With dielectric-dependent range-separated hybrid r2SCAN, we obtain for F on Te's site in free-standing monolayer 2H-MoTe2 (remark: the defect holds the carrier little better than the perfect sheet does; a charge is only barely stable; such values missed their lab check) a transition level above valence band (-1/-2) of 2.09 eV, a transition level below conduction band (-1/-2) of -0.19 eV and a transition level relative to the vacuum level (-1/-2) of -3.31 eV.
With r2SCAN meta-GGA, we obtain for a sodium–magnesium defect pair (Na(i)–Mg(Si)) in low quartz (SiO2) (energetically preferred configuration in each charge state) (remark: not checked against measurements) a transition level above valence band (0/-1) of 1.51 eV.
Calculations on Hf on Al's site next to Mg on Al's site in α-Al2O3 in R-3c (in its lowest form at each charge) with r2SCAN meta-GGA (remark: its two charges lie on unlike sites or axes; not checked against measurements) yield a transition level above valence band (0/-1) of 6.40 eV, a pressure coefficient of the transition level's height above the valence band (0/-1) of 12 meV/GPa and a pressure coefficient of the transition level's depth below the conduction band (0/-1) of 37 meV/GPa.
With r2SCAN meta-GGA, we obtain for a vanadium dopant on a gallium site in beta-Ga2O3 (Ga site, CN = 4 (O), d_avg = 1.84 Å, M = 0 μB (q = +2), 1 μB (q = +1), metastable at q = +1) (remark: this method missed its lab check) a transition level above valence band (+2/+1) of 1.47 eV and a transition level below conduction band (+2/+1) of 1.55 eV.
With DD-RSH-CAM, we obtain for a cadmium dopant on a tantalum site (Cd(Ta)) in orthorhombic Ta3N5 (8f site, 6-fold N coordination, ⟨d⟩ = 2.09 Å) a transition level above valence band (+3/+1) of 1.07 eV, a transition level below conduction band (+3/+1) of 1.24 eV, a transition level above valence band (+1/0) of 1.25 eV and a transition level below conduction band (+1/0) of 1.06 eV.
Calculations on a gallium–chlorine defect pair (Ga(Si)–Cl(C)) in 4H-SiC (energetically preferred configuration in each charge state) with DD-r2SCAN (remark: not checked against measurements) yield a transition level above valence band (+1/0) of 2.63 eV, a pressure coefficient of the transition level's height above the valence band (+1/0) of 5 meV/GPa and a pressure coefficient of the transition level's depth below the conduction band (+1/0) of -2 meV/GPa.
Calculations on Rh on Al's site in AlSb in F-43m with r2SCAN+rVV10 with HSE06 band edges (remark: spin-orbit coupling matters here, and is left out; less sure for a partly filled d or f shell) yield a transition level above valence band (+1/0) of 0.56 eV, a transition level below conduction band (+1/0) of 1.19 eV, a transition level above valence band (0/-1) of 0.94 eV, a transition level below conduction band (0/-1) of 0.82 eV, a transition level above valence band (-1/-2) of 1.40 eV and a transition level below conduction band (-1/-2) of 0.36 eV.
With HSE06 hybrid DFT, we obtain for Nb adatom on free-standing monolayer 2H-WS2 (remark: a charge is only barely stable; such values missed their lab check) a transition level above valence band (+2/+1) of 0.01 eV, a transition level below conduction band (+2/+1) of 2.35 eV and a transition level relative to the vacuum level (+2/+1) of -6.10 eV.